First-principles data

CrMnO₄ (Cmmm) by PBE => formation enthalpy -1.80 eV per atom
BaPbSn₂O₆ (P4/mmm) by LAK (remark: doubtful: it includes the strain energy of another functional's geometry) => formation enthalpy -2.14 eV per atom
AgAl₂S₄ (I4/mmm) by PET-OMat-S (machine-learned potential) => formation enthalpy -0.04 eV per atom
Nb₄WCN₄ (R3m) by r2SCAN+rVV10 => formation enthalpy -0.85 eV per atom